First-principles data

[DFT-r2SCAN] Al replacing Ni at the coincidence interface joining the Si-terminated (111) face of NiSi2 to the Ti-terminated (111) face of TiN, Γ = 1/0.88 atoms/nm², 7:12 interface supercell, twisted by 10.9°, TiN lattice strained -2.8% and -2.8% (remark: not checked against measurements; an idealized interface, with no sites tried inside the TiN; the conductor would break within itself first): FS segregation energy on the TiN side of the fracture with respect to substitutional solute in bulk NiSi2 (negative favors segregation) = -0.52 eV